DFT results

When one N atom replacing one O atom in amorphous In-Ga-Zn oxide (In:Ga:Zn atomic ratio 2:2:1) (at an O site originally bonded to Ga at 1.86 Å, Ga at 1.92 Å, In at 2.17 Å) is calculated with HSE06 (relaxed in HSE06) (remark: a learned potential made the glass; not checked against measurements, and a related check on crystals missed; one site in one model), the E<sub>CBM</sub> - E(0/+) is 1.21 eV, the E<sub>CBM</sub> - E(-/0) is 1.05 eV, the E(-/+) - E<sub>VBM</sub> is 1.44 eV, the E(0/+) - E<sub>VBM</sub> is 1.36 eV and the E(-/0) - E<sub>VBM</sub> is 1.52 eV.
We ran PBE0-D3(BJ)//ωB97X-D3(BJ) on the dissociation of SnBrI into SnBr and I in the gas phase (remark: not checked against measurements) and found that its BDE at 0 K is 2.73 eV.
We ran rev-vdW-DF2 on the elementary step BBB* + * → B2* + B* on NbSi<sub>2</sub>(10-12) with Si termination (remark: this method missed its lab check; the surface itself rearranges; the saddle has no imaginary mode on a rigid slab) and found that its intrinsic activation energy of the surface step, from the adsorbed reactant is 0.40 eV.
When the gas-phase ion-pair formation e⁻ + Si(NEtMe)(OMe)2 → Si(NEtMe)(OMe)⁺ + OCH3⁻ + e⁻ is calculated with PBE0-D3(BJ)//ωB97X-D3(BJ) (remark: not checked against measurements), the 0 K thermochemical limit for the reaction is 9.07 eV.
When a recoiling C atom in cubic C (#227) (bonded to 4 C, 184-atom cell at 0 K, kicked about 3° off [100], 52° from pointing at a bonded neighbour, on a line that passes 0.2 Å from the C atom 3.5 Å ahead) is calculated with r2SCAN molecular dynamics (remark: not checked against measurements), the stored energy of the relaxed damage for a recoil energy of 35.7 eV is 18.72 eV.
When polar orthorhombic (Pca21) ZrO2 with Ce on 6.25% of the cation sites ((111) film at -1% biaxial strain, one quasi-random Zr30Ce2O64 cell, single domain, axis 1 the long one and 3 along the polarization as counted from fluorite) is calculated with DFT-r2SCAN (remark: not checked against measurements), the piezoelectric modulus e<sub>33</sub> is -1.69 C/m², the piezoelectric modulus e<sub>31</sub> is -1.62 C/m², the piezoelectric modulus e<sub>32</sub> is -1.90 C/m², the piezoelectric modulus e<sub>15</sub> is -0.20 C/m² and the piezoelectric modulus e<sub>24</sub> is 0.76 C/m².
We ran rev-vdW-DF2//r2SCAN+rVV10 on RuCp2 adsorbed on bare GaN(10-10) (coverage 1.01 per nm², intact) (remark: not checked against measurements; partly dissociated, with a bond stretched by over 18%) and found that its E<sub>ads</sub> (negative for stable adsorption) is -1.60 eV.
When the I-loss channel forming SiI<sub>2</sub>⁻ in DEA to gaseous SiI<sub>3</sub> is calculated with PBE0-D3(BJ)//ωB97X-D3(BJ) (remark: not checked against measurements), the 0 K thermochemical limit for the reaction is -0.09 eV.
We ran HISS + transition-state theory with r2SCAN prefactors on an O vacancy with one H inside, in amorphous GaZnO (cation ratio Ga:Zn = 1:1) (mean over sites) (remark: a learned potential made the glass; not checked against measurements) and found that its log10 hopping rate [s⁻¹], metal-bound H to OH, lowest-E<sub>a</sub> hop, charge state +1, 100 °C is -8.5, its log10 hopping rate [s⁻¹], metal-bound H to OH, lowest-E<sub>a</sub> hop, charge state +1, 250 °C is -2.3 and its log10 hopping rate [s⁻¹], metal-bound H to OH, lowest-E<sub>a</sub> hop, charge state +1, 400 °C is 1.3.
When rutile TiO2 with 2 Al for Ti and 1 O vacancy in 12 formula units (lowest arrangement found, stress-free, space group Pm, the ideal rutile cell's axes a ≤ b) is calculated with r2SCAN+rVV10 (remark: not checked against measurements), the a is 4.557 Å, the lattice parameter b is 4.557 Å, the c-axis length is 2.944 Å, the unit-cell volume per formula unit (V/Z) is 30.56 Å3 and the maximum absolute deviation of the lattice angles α, β, γ from 90° is 1.3 °.
When oxygen vacancy in amorphous indium–gallium oxide (In:Ga atomic ratio 3:1) (180-atom sample no. 3) is calculated with r2SCAN + transition-state theory (remark: a learned potential made the glass; not checked against measurements), the E<sub>a</sub> of defect diffusion in charge state +2, 100–400 °C is 1.31 eV and the log10 of the frequency factor D<sub>0</sub> for diffusion in cm²/s, charge +2, 100–400 °C is -1.0.
We ran ωB97M-V//r2SCAN+rVV10 on the reaction O-H* + O-SiMe2(NMe2)* → (O)2SiMe2* + HNMe2 (later ligand exchange; following O-H* + SiMe2(NMe2)2 → O-SiMe2(NMe2)* + HNMe2; the grafted Si is bonded to one O of the surface) on hydroxylated α-Al<sub>2</sub>O<sub>3</sub> substrate, (0001) face, bridging OH site density 15.3 nm⁻² (1.37 nm² cell) (remark: not checked against measurements) and found that its energy of reaction to the separated products is 0.50 eV, its ΔE<sub>rxn</sub> (adsorbed products, before desorption) is 0.04 eV and its ΔE<sub>des</sub> of the gaseous product is 0.46 eV.